First-principles data

- MgO in Fm-3m, P on O's site, charge +2, spin 1/2, about C2 symmetry, nucleus: P with 1 O at 1.74 Å and 4 Mg at 2.24 to 2.41 Å, part of the defect and with the most spin: PBEsol on HSE06 geometries (remark: this charge is never the stable one; the isotropic part lacks core polarization; in a test radical the isotropic part was over 25% off the all-electron value) isotropic ³¹P hyperfine coupling a 82.4 MHz, axial ³¹P hyperfine coupling b (A∥ = a + 2b) 236 MHz
- Zr-doped ZnO (P63mc, 2.78% of Zn sites substituted, 1.2×10²¹ cm⁻³), non-SOC calculation, ordered array of neutral impurities, host at its undoped r2SCAN lattice constants: TASK on r2SCAN geometries (remark: not checked against measurements) mean energy of the Zr d level in the conduction band (above the valence band edge) 4.62 eV, bottom of the Zr d level in the conduction band (above the valence band edge) 4.52 eV, top of the Zr d level in the conduction band (above the valence band edge) 4.72 eV, filling of the Zr d level in the conduction band 0.0 %, share on Zr of the Zr d level in the conduction band 75 %
- GaN in the flat-layer P6_3/mmc-type hexagonal structure (planarity imposed), 33.3% of cation sites occupied by In, in-plane lattice fixed to that of wurtzite (0001) at +1% biaxial strain, one Ga₃₂In₁₆N₄₈ special quasirandom structure: r2SCAN+rVV10 effective coordination number of Ga 3.2, mean bond length of Ga 1.880 Å, effective coordination number of In 3.7, mean bond length of In 2.092 Å, effective coordination number of N 3.0, mean bond length of N 1.921 Å
- Ag on Pd's site beside a vacancy of Se in free-standing monolayer PdSe2 (pentagonal): dielectric-dependent range-separated hybrid r2SCAN most stable charge with Fermi level in mid gap 0.00 e, highest stable charge 1 e, lowest stable charge -1 e
- wurtzite GaN with Ca on 25% of the cation sites and Ta on 12.5% of the cation sites, stress-free, one quasi-random Ga30Ca12Ta6N48 cell: r2SCAN+rVV10 mean Born effective charge of N (perpendicular to c) -2.75 e, mean Born effective charge of N (along c) -2.77 e
- m-HfO₂, Ag dopant on a Hf site, lowest-energy configuration for each charge state: r2SCAN (remark: not checked against measurements) transition level above valence band (-2/-3) 2.37 eV, pressure coefficient of the transition level's height above the valence band (-2/-3) 37 meV/GPa, pressure coefficient of the transition level's depth below the conduction band (-2/-3) -31 meV/GPa
- amorphous hydrogenated silicon carbonitride (a-SiCN:H) containing 21 at.% hydrogen (Si₄₆N₃₂C₂₆H₂₈ model), reaction Si-N + NH3 → Si-NH2 + H-N of one molecule with one Si-N bond, at one 1.86 Å bond picked as typical, with the attacked Si bonded to 2 N and 2 C, and the leaving N to 3 Si at angles of 117° and 128° to the bond, at the transition state: r2SCAN+rVV10 (remark: the glass is a bond-switching model; a higher saddle may lie on the way) imaginary wavenumber with the rest of the glass held still 36 cm-1, distance from the attacked Si to the leaving N 2.71 Å, distance from the attacked Si to the molecule's N 2.10 Å, distance from the molecule's N to the transferred H 1.03 Å, distance from the leaving N to the transferred H 1.63 Å
- gaseous AlF2I, 10 Pa in 100 Pa N₂: unimolecular rate theory on ωB97M(2)//PBE0-D3(BJ) (remark: the same calculation in ωB97M-V missed its lab check on main-group rates) log10 of an upper bound on the total one-step unimolecular decomposition rate in s⁻¹ (100 °C) -32.8, log10 of an upper bound on the total one-step unimolecular decomposition rate in s⁻¹ (200 °C) -23.3, log10 of an upper bound on the total one-step unimolecular decomposition rate in s⁻¹ (300 °C) -17.2, log10 of an upper bound on the total one-step unimolecular decomposition rate in s⁻¹ (400 °C) -13.0
- Si dangling bond (backed by three O) with added Cl near the interface of nitrided SiO2 on Si(001), 5.9 Å into the a-SiO₂ from interface 1: HISS (remark: one site in one model; the site was built around H, so may be tight; a lower structure may be missing; not checked against measurements) passivation reaction energy (negative if exothermic) exchanging atoms with Cl2 molecules (Fermi level at mid-gap of Si) -2.55 eV, passivation reaction energy (negative if exothermic) from HCl, releasing 1/2 H2 (Fermi level at mid-gap of Si) -1.53 eV
- the reaction MoO2I2(g) + 3/2 N2H4(g) → Mo(s) + 3/2 N2(g) + 2 H2O(g) + 2 HI(g): optB88-vdW//rev-vdW-DF2 (remark: this method missed its lab check, putting depositions too far uphill) electronic reaction energy 0.41 eV, reaction free energy with each gas at 1 bar (200 °C) -1.94 eV, reaction free energy with each gas at 1 bar (300 °C) -2.34 eV, reaction free energy with each gas at 1 bar (400 °C) -2.74 eV
- single gas-phase pair of neutral Cu and Kr atoms, collision treated classically, repulsive wall only, lowest state found, as a function of relative translational energy: scalar-relativistic LDA (remark: not checked against measurements) momentum-transfer cross section (at 100 eV) 3.75 Å², momentum-transfer cross section (at 300 eV) 2.36 Å², momentum-transfer cross section (at 1000 eV) 1.34 Å², momentum-transfer cross section (at 3000 eV) 0.691 Å²
- rhombohedral YOF, As dopant on a F site: HSE06 distance from the As atom to its nearest neighbour, O (charge +4) 1.77 Å, displacement of the As atom from the lattice site (charge +4) 0.38 Å, distance from the As atom to its nearest neighbour, O (charge +2) 1.85 Å, displacement of the As atom from the lattice site (charge +2) 0.38 Å, distance from the As atom to its nearest neighbour, O (charge +1) 1.90 Å, displacement of the As atom from the lattice site (charge +1) 1.86 Å
- surface reaction CHCHCHCHCHCHCCH(ads) + O(ads) → CHCHCHCHCHCHCC(ads) + OH(ads) on Cu(111): harmonic transition-state theory on optB88-vdW//rev-vdW-DF2 (remark: the same calculation in rev-vdW-DF2 missed its lab check on barriers; close to its periodic image, so may depend on the cell's size) log10 of the forward rate constant in s⁻¹ (200 °C, per site at unit coverages) 7.6, log10 of the forward rate constant in s⁻¹ (300 °C, per site at unit coverages) 8.6, log10 of the forward rate constant in s⁻¹ (400 °C, per site at unit coverages) 9.4, log10 of the backward rate constant in s⁻¹ (300 °C, per site at unit coverages) 5.6
- the reaction cyclo[CH2CH2CHCHCH]* → CpH* + H* on Co/Si-terminated CoSi(100): r2SCAN+rVV10//rev-vdW-DF2 (remark: the same calculation in rev-vdW-DF2 missed its lab check; the slab's lower magnetic state isn't used) activation barrier from the adsorbed reactant 0.93 eV
- amorphous Si₃N₄ with 4.3×10¹⁴ cm⁻² NH₂ and 4.3×10¹⁴ cm⁻² NH, reaction NH2* + nPrCOOH → C4H7O2* + NH3 (nPrCOOH = butanoic acid), A = 1.16 nm² per cell: optB88-vdW//r2SCAN+rVV10 (remark: not checked against measurements; its edge-sharing tetrahedra may be unusually reactive; one patch of a glass that a learned potential made; the slab has a lower form) reaction energy (from the separated reactants to the adsorbed products) -1.06 eV, reaction energy (from the separated reactants to the separated products) -0.84 eV, desorption energy of the gaseous product 0.22 eV
- a-InGaZnO (In:Ga:Zn = 1:1:2), In atom (neighbours O at 2.05, 2.13, 2.13, 2.14 and 2.21 Å; nearest metal In at 3.04 Å; 5.75 Å from the defect) at an O vacancy holding two H (charge +1; as H2; the missing O was bonded to 2 In and 2 Zn; nearest metals In at 2.1 Å, Zn at 2.3 Å, In at 2.6 Å, Zn at 3.0 Å and Ga at 3.4 Å): r2SCAN (remark: not checked against measurements; a learned potential made the glass; it may ionize in a larger cell; this method's Ga and In couplings were 30 to 70% too small in two measured radicals; the isotropic part lacks core polarization; this form is never the stable one in HSE06) isotropic ¹¹⁵In hyperfine coupling 129 MHz, principal ¹¹⁵In hyperfine value (smallest in size) 127 MHz, principal ¹¹⁵In hyperfine value (middle in size) 127 MHz, principal ¹¹⁵In hyperfine value (largest in size) 132 MHz
- (101̄0)-cut slab of B4 (wurtzite, P63mc) AlN with 6 cationic layers and vacuum on both sides, 2 by 1 cell, each surface having taken up 1 H₂O for every 31 Å²: one-shot HSE06 on r2SCAN+rVV10 orbitals and geometries (remark: not checked against measurements; sensitive to the arrangement of H; the k-mesh can miss a band edge) electron affinity (from the bulk band edge, mean of both faces) -0.29 eV
- vacuum-separated Hf₀.₅Zr₀.₅O₂ (1̄11) slab containing 2 cation layers and constructed from the monoclinic structure (space group P21/c), alternating Hf/Zr atomic layers, clean surfaces: r2SCAN+rVV10 (remark: not checked against measurements) mean bond length of O bound to 2 cations (at the face with the lower vacuum level) 1.97 Å, mean Bader charge of O bound to 2 cations (at the face with the lower vacuum level) -1.21 e, mean bond length of O bound to 3 cations (at the face with the lower vacuum level) 2.15 Å, mean Bader charge of O bound to 3 cations (at the face with the lower vacuum level) -1.34 e, mean bond length of O bound to 4 cations (at the face with the lower vacuum level) 2.20 Å, mean Bader charge of O bound to 4 cations (at the face with the lower vacuum level) -1.35 e
- nickel (111) surface, bare before adsorption, with 19.2 × 10¹⁴ H atoms/cm² adsorbed, surface area of 0.62 nm² per cell: r2SCAN+rVV10 mean Bader charge before the modification (surface Ni bonded to 3 H of the added atoms) -0.04 e, mean Bader charge after the modification (surface Ni bonded to 3 H of the added atoms) 0.22 e, mean length of the intact back bonds to Ni before the modification (surface Ni bonded to 3 H of the added atoms) 2.446 Å, mean length of the intact back bonds to Ni after the modification (surface Ni bonded to 3 H of the added atoms) 2.460 Å
- HfCl₄ adsorbed on the hydroxylated (010) surface of β-Ga₂O₃ bearing 5.8 terminal OH/nm² and 5.8 bridging OH/nm², coverage 0.73 × 10¹⁴ cm⁻², molecular state: RPBE-D3//r2SCAN+rVV10 (remark: not checked against measurements) adsorption energy (negative if bound) -1.99 eV
- gaseous MoCl2Br3⁺, singlet, cation of: tribromodichloromolybdenum: ωB97M-V//ωB97X-D3(BJ) (remark: a ground state's spin is unsure) electronic energy of the triplet relative to the singlet 0.10 eV
- Ti in P6₃/mmc, Mo diffusion via vacancies, occupying the Ti lattice site, associated with a missing Ti atom: r2SCAN magnetic moment of Mo (in the lowest state) 0.0 μB, relaxation volume (in the lowest state) -9.4 Å³, shortest Mo-Ti distance (in the lowest state) 2.72 Å
- the gas-phase dissociation W(CO)4(SMe2) → W(CO)4 + Me2S: r2SCAN-D4//ωB97X-D3(BJ) (remark: not checked against measurements) bond dissociation energy at 0 K 1.76 eV
- reaction Ir(MeCp)(chd)* → Ir(chd)* + (MeCp)* on Ir(111) precovered with 3.7 NH per nm², 1.61 nm² cell, chd: 1,3-cyclohexadiene: harmonic transition-state theory on rev-vdW-DF2 (remark: this method missed its lab check on clean surfaces' barriers; the search may have missed a lower arrangement of the layer; any barrier to entering the layer is left out; DFT didn't follow the whole path; may be too fast, as any rise to the separated fragments isn't counted) log10 of the reaction probability per collision from the gas (300 °C, if the layer doesn't block it) -5.7